Calculated properties

[GGA-PBEsol] rhombohedral Co2Al3 in R-3m, rhombohedral: (ρλ)_avg over directions = 8.238 10⁻¹⁶ Ω m², in-plane ρ0 × λ (⊥ c) = 9.212 10⁻¹⁶ Ω m², c-axis resistivity scaling figure of merit (ρ0λ) = 6.800 10⁻¹⁶ Ω m²